CuTe4Zn3 (P6_3mc) was studied in DFT-PBE, where its net magnetization equals 0.0 μB/atom.